Formula & Symmetry & Theory & Density of states at the Fermi energy [per eV per atom] \\
\hline
YCd$_2$ & #191 & r2SCAN meta-GGA & 0.61 \\
HfZrPt2Cu2In2 & P-4m2 & r2SCAN meta-GGA & 0.34 \\